* rhombohedral NiSnO3 [R-3], (10-11) surface, 8.6 Å film: DFT (r2SCAN) largest spin moment on one atom 1.673 μB
* rhombohedral Y3N2 [R-3m], (11-20) surface, 5.2 Å film: PET-OMat-S (machine-learned potential) surface energy 1.17 J/m2
* tetragonal CoGe2 [I4/mcm]: HSEsol density of states within about 0.2 eV of the Fermi level 0.288 states/eV per atom
* AgNi3In [C2/m]: DFT-PBEsol volume 13.6 Å³/atom
* tetragonal SrLa2S2F4 [I4/mmm], Te substitutional on S (TeS), 1 in 8: hybrid DFT (HSE06) lattice constant a 4.083 Å, lattice constant c 19.97 Å, mean distance from the doped site to its 9 nearest neighbours 3.204 Å, change in volume per atom 2.384 %
* monoclinic BaTeO4 [P21/c], H substitutional on O (HO) (site 3 of 4), 1 in 32: MACE-MPA-0 (machine-learned potential) (remark: doubtful) substitution energy 3.37 eV
* trigonal Zr3SSe4Te [P3m1], P substitutional on S (PS), 1 in 4: DFT (LDA) (remark: doubtful: it includes the strain energy of another functional's geometry) substitution energy 1.97 eV
* Ba2ZrRuO6 [I4/mmm], F substituting for O, 1 in 18: hybrid DFT (HSE06) density of states within about 0.4 eV of the Fermi level 0.008 states/eV per atom, net spin moment of the cell 5 μB, largest spin moment on one atom 1.273 μB
* hexagonal K2HfH6 [P-62m], Na substitutional on K (NaK), 1 in 12: hybrid DFT (HSE06) lattice constant a 6.298 Å, lattice constant c 3.262 Å, mean distance from the doped site to its 9 nearest neighbours 2.625 Å, change in volume per atom -1.537 %
* monoclinic Ba2MgZnGe2 [C2/m]: DFT-PBEsol formation energy -0.48 eV/atom
* fluorite-type PtAl2, Sb substitutional on Pt (SbPt), 1 in 16: optB88-vdW density of states within about 0.4 eV of the Fermi level 0.360 states/eV per atom
* monoclinic TaW3S2Se6 [Pm], Sb substitutional on Se (SbSe) (site 5 of 6), 1 in 12: rVV10 substitution energy 1.95 eV
* AgIn, (100) thin film, about 13 Å thick (on the ordered crystal's own axes), with Bi for the outermost In: hybrid DFT (HSE06) calculated band gap 0.00 eV
* tetragonal MgPd14Sb [P4/mmm], Cd substitutional on Pd (CdPd) (site 1 of 5), 1 in 28: hybrid DFT (HSE06) substitution energy -1.31 eV
* tetragonal GaBSi4P2 [I-4]: WC (remark: doubtful: it includes the strain energy of another functional's geometry) energy of mixing from BSi2P and GaSi2P in the I-42d structure 55.89 meV/atom
* Sc4Ir2Au [R-3m]: AM05 density of states within about 0.4 eV of the Fermi level 0.585 states/eV per atom
* monoclinic AgCuAl [P21/m], (001) surface, 8.2 Å film: DFT (r2SCAN) surface energy 1.42 J/m2
* monoclinic Au3Ag2Sn2 [C2/m], Cd substitutional on Ag (CdAg), 1 in 8: DFT-PBEsol substitution energy -0.15 eV
* tetragonal CoNi3Cu4 [P4mm], neutral Ni antisite on the Co site (NiCo), 32-atom cell: DFT-PBEsol density of states within about 0.4 eV of the Fermi level 0.913 states/eV per atom, spin polarisation near the Fermi level -48.73 %, net spin moment of the cell 10.47 μB, largest spin moment on one atom 1.697 μB
* orthorhombic InAl2AsSb2 [Imm2], Si substitutional on Al (SiAl), 1 in 18: EV93 calculated widest gap near the Fermi level 0.809 eV, calculated gap between filled and empty levels 0.000 eV
* monoclinic W2S3Se [Pc], neutral S antisite on the W site (SW) (next to 4 S and 2 Se), 48-atom cell: HLE16 calculated widest gap near the Fermi level 0.476 eV, calculated gap between filled and empty levels 0.476 eV
* orthorhombic Al2In2PAsSb2 [Amm2]: r²SCAN+rVV10 (remark: doubtful: it includes the strain energy of another functional's geometry) formation energy -0.30 eV/atom
* rhombohedral BiNiF6 [R-3], Mn substitutional on Ni (MnNi), 1 in 4: HSEsol (remark: doubtful) net spin moment of the cell 7 μB
* TaV3O10 [P-4m2], N substituting for O (next to 1 V), 10% N: r²SCAN+rVV10 net spin moment of the cell 1 μB, largest spin moment on one atom 0.582 μB